DFT results

With r2SCANh, we obtain for K₂Ag₂GeS₄ (Fddd) a magnetic moment of 0.0 μB/atom.